DFT results

Na₃O₁₄V₅ (space group P31m, trigonal) / r²SCAN / mh* (ab plane) 8.9 m_e / c-axis hole mass mh,c 19 m_e
NpScSe₄Tl₂ (space group P2/m, monoclinic) / r2SCAN+rVV10 / energy offset ΔE to the next same-spin valence band 0.08 eV
Cl₃H₄MnN (space group P2₁/c, monoclinic) / r2SCAN+U+rVV10 / volume 14.7 Å³ per atom
Ca₂MnSe₃ (space group Cmcm, orthorhombic) / r2SCAN+rVV10 / conduction-band effective mass 0.65 m_e